SnGe13 (Imm2) was studied in GFN1-xTB (tight binding), where its density of states within about 0.4 eV of the Fermi level equals 0.073 states/eV per atom.
Within r²SCAN, Cd substituting for Ag in Ba2Ag (P-3m1) (1 in 9) is found to have a density of states within about 0.4 eV of the Fermi level of 1.049 states/eV per atom.
Mn$_{11}$Si$_{5}$ (Pm$\bar{3}$m) was studied in r²SCAN, where its density of states within about 0.4 eV of the Fermi level equals 0.606 states/eV per atom, its spin polarisation near the Fermi level equals -54.82 % and its largest spin moment on one atom equals 1.756 μB.
A Ga-for-Sn substitution in SrMgAlSn$_{2}$ (I$\bar{4}$m2) (1 in 10) was studied in HSE, where its density of states within about 0.4 eV of the Fermi level equals 0.344 states/eV per atom.
A neutral interstitial C atom in Pd$_{7}$Au$_{6}$Sn$_{3}$ (P4/mmm) (32-atom cell) was studied in HSEsol, where its density of states within about 0.4 eV of the Fermi level equals 0.284 states/eV per atom.
Within HISS+SOC, Hf$_{2}$ZrTaS$_{8}$ (C2/m) is found to have a density of states within about 0.4 eV of the Fermi level of 0.271 states/eV per atom.
HfZrO (P3m1) was studied in GGA-PBEsol, where its density of states within about 0.4 eV of the Fermi level equals 0.331 states/eV per atom, its shear modulus (Hill average) equals 100.3 GPa, its Young's modulus (Hill average) equals 254.3 GPa, its elastic constant C11 equals 321.1 GPa, its elastic constant C12 equals 97.99 GPa and its elastic constant C13 equals 122.6 GPa.
Within GGA-PBEsol, neutral interstitial Pt in Zr$_{4}$PtSi (P4/mcc) (24-atom cell) is found to have a density of states within about 0.4 eV of the Fermi level of 0.911 states/eV per atom.
A neutral Sn vacancy in HgSnSe (Cmme) (24-atom cell) was studied in TM, where its density of states within about 0.4 eV of the Fermi level equals 0.286 states/eV per atom.
Y$_{4}$CBiSb (Cmcm) was studied in HSEsol+SOC, where its density of states within about 0.4 eV of the Fermi level equals 0.625 states/eV per atom.
Within r2SCAN-L, Ni$_{2}$VP$_{3}$ (Pmc2$_{1}$) is found to have a density of states within about 0.4 eV of the Fermi level of 0.453 states/eV per atom.
Within r2SCAN+rVV10, Co substituting for Ni in ScNi4Ga (F-43m) (1 in 16) is found to have a density of states within about 0.4 eV of the Fermi level of 0.752 states/eV per atom.
Within AM05, a neutral Ca-on-Si antisite (site 2 of 3) in Ca$_{2}$RuPt$_{3}$Si$_{4}$ (P$\bar{4}$m2) (40-atom cell) is found to have a density of states within about 0.4 eV of the Fermi level of 0.382 states/eV per atom.
Within mBEEF, a neutral vacancy on the Si sublattice (site 3 of 9) in Sn$_{2}$GeSi$_{9}$ (P3m1) (48-atom cell) is found to have a density of states within about 0.4 eV of the Fermi level of 0.162 states/eV per atom.
A Bi-for-Y substitution (12-fold site) in Y$_{8}$Te (P$\bar{6}$2m) (1 in 24) was studied in GGA-PBEsol, where its density of states within about 0.4 eV of the Fermi level equals 1.201 states/eV per atom.
Within OFR2, Ag$_{3}$Au$_{3}$Sn$_{4}$Sb$_{4}$ (P$\bar{1}$) is found to have a density of states within about 0.4 eV of the Fermi level of 0.413 states/eV per atom.